compound & symmetry & method & bulk modulus [GPa] \\
\hline
Ca$_{3}$RuO$_{6}$ (calcium ruthenium oxide) & No. 14 & r2SCAN+U & 129 \\
Ca12PdV7O32 & P1 & DFT-r2SCAN & 94 \\
ZnIn$_{2}$GeO$_{6}$ & No. 146 & DFT-r2SCAN & 146 \\
MnZnAs (manganese zinc arsenide) & No. 11 & DFT-r2SCAN & 67 \\